Simulation summary

silicon carbide (SiC) (P63mc), substitutional Ni on the Si site at the Si-core vacancy-type Frank partial, 4H, 1/4[0001] Burgers vector, ⟨11-20⟩ line, (0001) fault, lowest core configuration found, one defect per 12.3 Å of dislocation line
functional: r2SCAN meta-GGA
shortest bond length of Ni at the dislocation core in the -1 charge state: 2.02 Å
Löwdin Q(Ni), core site, charge state -1: 0.83 e
Hirshfeld-projected atomic moment of nickel at the dislocation core for defect charge -1: 0.78 μ_B
distance of the lowest-energy site from the dislocation core centre, charge state -1: 2.2 Å
percentage excess in Voronoi volume, in the pristine core, at its preferred site in charge state -1: 13.7 %

an extra Ni atom in amorphous Y2O3, charge +1, mean over cells' lowest sites
functional: r2SCAN meta-GGA
remark: this method missed its lab check; a learned potential made the glass
shortest interatomic distance from Ni: 1.87 Å

GaP (F-43m), interstitial Ni at the P core of the 90° Shockley partial, Burgers vector 1/6⟨112⟩, line along ⟨110⟩, glide plane (111), core structure: glide set, with the double-period reconstruction, one defect per 15.4 Å of line
functional: r2SCAN meta-GGA
shortest bond length of Ni at the dislocation core in the -2 charge state: 2.11 Å
Löwdin Q(Ni), core site, charge state -2: 0.54 e
distance of the lowest-energy site from the dislocation core centre, charge state -2: 0.9 Å
percentage excess in Voronoi volume, in the pristine core, at its preferred site in charge state -2: 1.0 %

gold (Au) (Fm-3m), Ni_Au at the 1/2⟨110⟩ edge dislocation, 1/2⟨110⟩(111) slip system, dislocation line along ⟨112⟩, one defect every 10.0 Å along the dislocation
functional: GGA-PBEsol
dNN(Ni) in the bulk: 2.82 Å
q_Löwdin(Ni), bulk: 0.18 e

amorphous TiO2 with one added Ni atom, q = +2, ensemble mean over amorphous models, lowest-energy site in each
functional: r2SCAN meta-GGA
remark: this method missed its lab check; a learned potential made the glass
shortest interatomic distance from Ni: 1.97 Å